{"formula": "Zr5CuSb3 (10-10) surface", "sg": "P6_3/mcm", "xc": "DFT-r2SCAN", "WF [eV]": 4.11}
{"formula": "UReB4 (010) surface", "sg": "Pbam", "xc": "r2SCAN+rVV10", "WF [eV]": 4.03}
{"formula": "NdMg2Ag", "sg": "Fm-3m", "case": "(111) surface", "xc": "DFT-r2SCAN", "WF [eV]": 3.32}
{"formula": "tetragonal tantalum (301) surface", "sg": "P4_2/mnm", "xc": "DFT-PBEsol", "WF [eV]": 3.97, "experiment": "Ta (Im-3m): work function 4.13 eV (average value)"}